1. PbAl2ZrO6 (P-3m1): r²SCAN harmonic mean of the directional hole effective masses 1.517 m_0
2. Sc2CF2 (#164): rVV10 (remark: doubtful) harmonic mean of the directional hole effective masses 1.079 m_0
3. Sn3ZrS7Se (#6), nanosheet, 1 monolayer: HLE17 harmonic mean of the directional hole effective masses 0.369 m_0
4. CdMg2S2Se (#36): PBEsol harmonic mean of the directional hole effective masses 0.654 m_0, median photon energy hν for optical transitions 6.004 eV
5. Si3GeS8 (#121): rev-vdW-DF2 harmonic mean of the directional hole effective masses 0.948 m_0, Voigt–Reuss–Hill shear modulus 19.87 GPa, Hill-averaged Young's modulus 50.15 GPa, max. Γ phonon freq. (computed cell) 615.2 cm-1, mixing energy relative to GeS2 and SiS2 in the P42/nmc structure 0.003 meV per atom, Poisson's ratio (Hill) 0.262
6. Zn7MgSeTe7 (#25): PBEsol harmonic mean of the directional hole effective masses 0.205 m_0, Voigt–Reuss–Hill shear modulus 22.40 GPa, Hill-averaged Young's modulus 58.43 GPa, max. Γ phonon freq. (computed cell) 279.3 cm-1, mixing energy relative to Mg8SeTe7 and Zn8SeTe7 in the Pmm2 structure -7.344 meV per atom, Poisson's ratio (Hill) 0.304
7. AgRb5As2 (#166): MS1 harmonic mean of the directional hole effective masses 1.365 m_0
8. ScLa3N2O3 (#8): r²SCAN (remark: doubtful) harmonic mean of the directional hole effective masses 2.084 m_0
9. Zn2PBr (#122): HSE06 (remark: doubtful) harmonic mean of the directional hole effective masses 0.755 m_0
10. SnAgFrCl6 (#149): r²SCAN+SOC (remark: doubtful) harmonic mean of the directional hole effective masses 7.315 m_0
11. Ti2Pb3SrO8 (#38): PBEsol harmonic mean of the directional hole effective masses 0.420 m_0
12. CdCuCsS2 (#67): r²SCAN+rVV10 harmonic mean of the directional hole effective masses 1.441 m_0
13. TlCdCsCl6 (#149): HSE06 (remark: doubtful) harmonic mean of the directional hole effective masses 3.764 m_0
14. CaGa2SiN4 (I-42m): PBEsol harmonic mean of the directional hole effective masses 1.006 m_0, Voigt–Reuss–Hill shear modulus 69.47 GPa, Hill-averaged Young's modulus 180.9 GPa, C11 312.1 GPa, C12 113.2 GPa
15. Ga2SeS, nanosheet: r²SCAN (remark: doubtful) harmonic mean of the directional hole effective masses 3.104 m_0
16. RhMgRbCl6 (#149): TM (remark: doubtful) harmonic mean of the directional hole effective masses 5.108 m_0
17. Ga2MgSe2Te2 (#5): r²SCAN harmonic mean of the directional hole effective masses 0.354 m_0, Voigt–Reuss–Hill shear modulus 18.49 GPa, Hill-averaged Young's modulus 46.95 GPa, Poisson's ratio (Hill) 0.270, longitudinal wave velocity of the polycrystalline aggregate 3.530 km s⁻¹, v_t (polycrystal) 1.981 km s⁻¹
18. AuI (C2/m), sheet, 2 layers: LDA (remark: doubtful) harmonic mean of the directional hole effective masses 0.469 m_0
19. KRb7H2Cl2Br4 (#8): PBEsol (remark: doubtful) harmonic mean of the directional hole effective masses 4.129 m_0
20. W2SeTe3 (#11): rev-vdW-DF2 harmonic mean of the directional hole effective masses 1.645 m_0
21. Sc4AlInN6 (Cmmm): PBEsol (remark: doubtful: two programs disagree under PBEsol) harmonic mean of the directional hole effective masses 0.491 m_0
22. PbSn4S5 (I4): r²SCAN harmonic mean of the directional hole effective masses 0.368 m_0
23. Mg3Hf2TiN6 (C2/m): PBEsol harmonic mean of the directional hole effective masses 0.434 m_0, Voigt–Reuss–Hill shear modulus 145.6 GPa, Hill-averaged Young's modulus 350.4 GPa, Poisson's ratio (Hill) 0.203, longitudinal wave velocity of the polycrystalline aggregate 7.322 km s⁻¹
24. InAl3Sc4Y2N10 (#12): r²SCAN harmonic mean of the directional hole effective masses 0.565 m_0, mixing energy relative to YSc2In2N5 and YSc2Al2N5 in the C2/m structure 9.245 meV per atom
25. SnCuInS3 (#40): PBEsol harmonic mean of the directional hole effective masses 1.101 m_0, median photon energy hν for optical transitions 2.962 eV
26. InTlAg2S4 (#82): M06-SX harmonic mean of the directional hole effective masses 0.330 m_0
27. lutetium oxyselenide (#194): SCAN+rVV10 harmonic mean of the directional hole effective masses 0.667 m_0
28. ZrAg3NaSeS3 (#160): PBEsol harmonic mean of the directional hole effective masses 0.681 m_0, Voigt–Reuss–Hill shear modulus 13.71 GPa, Hill-averaged Young's modulus 36.70 GPa, max. Γ phonon freq. (computed cell) 371.7 cm-1, mixing energy relative to NaAg3ZrSe4 and NaAg3ZrS4 in the P-43m structure -1.811 meV per atom, Poisson's ratio (Hill) 0.339
29. TiSi2C3 (Imm2): GLLB-SC (remark: doubtful) harmonic mean of the directional hole effective masses 1.003 m_0
30. Pb3Cs4GeSb4 (#8): PBEsol (remark: doubtful: the gap is so narrow that the bands may be inverted) harmonic mean of the directional hole effective masses 0.259 m_0
31. Ga2Al3PSb2As2 (C2): r²SCAN harmonic mean of the directional hole effective masses 0.210 m_0, mixing energy relative to Ga2Al3PAs4 and Ga2Al3PSb4 in the Imm2 structure 13.30 meV per atom
32. BaAs2Te2Se6 (#2): r²SCAN harmonic mean of the directional hole effective masses 0.478 m_0